{"compound": "monoclinic Ag2LaYSe4", "space_group": "P2/m", "system": "with the lattice vectors of Na2LaYSe4", "method": "DFT (r2SCAN)", "remark": "without LO-TO splitting", "top zone-centre optical mode [cm^-1]": 179}
{"compound": "YCo2SiAs", "space_group": "I4mm", "method": "DFT-PBEsol", "remark": "without LO-TO splitting", "top zone-centre optical mode [cm^-1]": 399}